binary-encounter-Bethe (BEB) theory on G0W0 levels//ωB97X-D3(BJ) predicts that gaseous SO3 (name: sulfur trioxide) (remark: not checked against measurements) has a total ionization cross section at an incident electron energy of 200 eV of 5.73 Å², a total ionization cross section at an incident electron energy of 500 eV of 3.63 Å² and a total ionization cross section at an incident electron energy of 1000 eV of 2.27 Å². binary-encounter-Bethe (BEB) theory on G0W0 levels//ωB97X-D3(BJ) predicts that gaseous CF3OCHF2 (name: difluoromethyl trifluoromethyl ether) (remark: not checked against measurements) has a total ionization cross section at an incident electron energy of 200 eV of 9.52 Å², a total ionization cross section at an incident electron energy of 500 eV of 6.37 Å² and a total ionization cross section at an incident electron energy of 1000 eV of 4.08 Å².